Simulation summary

Formula & Theory & Remark & Adiabatic electron affinity [eV] \\
\hline
gaseous CH3C(CH)(CH3)2 & ωB97M-V//ωB97X-D3(BJ) & not checked against measurements; a ground state's spin is unsure & 0.69 \\